Calculated properties

At the r²SCAN+rVV10 level, a surface Cu atom (bonded to 9 Cu, and to C of the adsorbate; 0.1 Å above the adsorbate-free surface's top heavy atom; one of 3 alike) beside the adsorbed product of the step Pt(MeCp)Me3 → Pt(MeCp)Me2* + Me* on bare Cu(111) (coverage 1.14 per nm²) (remark: the product may have lower forms) shows a smallest bonded Cu–Cu distance of 2.48 Å, a longest Cu–Cu bond of 2.56 Å and a distance from surface Cu to the bonded C atom of the adsorbate of 2.25 Å.